compound & system & method & remark & (+5/+4) charge transition level above the VBM of ZnO [eV] \\
\hline
an O vacancy with added N near the interface of amorphous Al2O3 on ZnO(11-20) & 0.5 Å into the amorphous Al2O3 from interface 1 & HISS & one site in one model; a metastable level in HSE06; the defect moves or rebonds away from this site; includes a wider rearrangement of the stack; the same calculation in HSE06 missed its lab check & 1.35 \\